interstitial H near the nitrided SiO$_2$/4H-SiC(11$\bar{2}$0) interface, 3.7 Å deep in the 4H-SiC at interface 1, +1 charge state bonded to 1 C + 1 Si, -1 charge state bonded to 3 Si / HSE06 (remark: one site in one model; shallow levels aren't counted) / stable charge state at the VBM of 4H-SiC 1 e / equilibrium defect charge with E$_F$ aligned to the bottom of the conduction band of 4H-SiC -1 e